| crystal | symmetry | method | conduction-electron plasma energy [eV] |
|---|---|---|---|
| Rh2Sn | Pnma | r2SCAN, from the optical spectrum | 2.54 |
| LiSn2Te3 | Immm | r2SCAN+rVV10, from the optical spectrum | 3.83 |